crystal & space group & functional & result \\
\hline
Nb$_5$Ta$_{11}$ & Pm & r2SCAN & elastic constant (C44) 55.3 GPa; elastic constant (C55) 54.7 GPa; elastic constant (C66) 54.0 GPa; elastic constant (C15) -0.1 GPa; elastic constant (C25) 0.1 GPa; elastic constant (C35) -0.1 GPa \\
Tl$_5$Pr$_3$ & Cmcm & r2SCAN & resistivity times mean free path along worst axis 34.8 ×10⁻¹⁶ Ω m² \\
Rh$_6$MoSc & P4/mmm & r2SCAN & mean Bader charge (Sc) 1.60 e; mean Bader charge (Mo) 1.05 e; mean Bader charge (Rh) -0.44 e \\
MoWTe$_2$Se$_2$ & P$\bar{6}$m2 & r2SCAN & r2SCAN gap without the coupling 0.38 eV \\
GaNaSeS & Cc & r2SCAN+rVV10 & energy of formation -1.06 eV per atom \\
BiCaLiF$_6$ & P$\bar{3}$1c & r2SCAN & mean electron mass 1.10 electron masses \\
BiZrSr & P4/nmm & r2SCAN+rVV10 & quadrupole coupling size (Zr) 16.2 MHz; highest NQR line (Zr) 4.84 MHz; field gradient Vzz (Bi) 11.6 ×10²¹ V/m²; field gradient's asymmetry (Bi) 0.00; quadrupole coupling size (Bi) 119 MHz; highest NQR line (Bi) 19.8 MHz \\
SrRhZnSn2 & P4/nmm & r2SCAN & field gradient Vzz (Zn) -2.75 ×10²¹ V/m²; field gradient's asymmetry (Zn) 0.00; quadrupole coupling size (Zn) 8.10 MHz; highest NQR line (Zn) 2.43 MHz \\